HSE06 predicts that Os replacing Hf (Os_Hf) in baddeleyite-type hafnium oxide (charge -3, spin 1/2, about C1 symmetry, nucleus: Os with 4 O at 1.97 to 2.09 Å and 1 Hf at 2.62 Å, part of the defect and with the most spin) (remark: this charge is never the stable one) has a site spin magnetisation (Voronoi-cell integration) of 0.894 electrons, a N_s↑ − N_s↓ in the atom's PAW sphere of 0.055 electrons, a spin-up minus spin-down p occupation in the atom's PAW sphere of 0.005 electrons, a d contribution to the site's PAW-sphere spin magnetisation of 0.857 electrons and a N_f↑ − N_f↓ in the atom's PAW sphere of -0.004 electrons. DD-PBE0 on HSE06 geometries gives Ca replacing Si (Ca_Si) in 4H-silicon carbide (4H polytype, charge -1, spin 1/2, on the quasi-cubic site of Si, about Cs symmetry, nucleus: Si with 4 C at 1.85 to 1.89 Å, 4.44 Å from the atom with the most spin, mean of 2 alike) a site spin magnetisation (Voronoi-cell integration) of 0.010 electrons.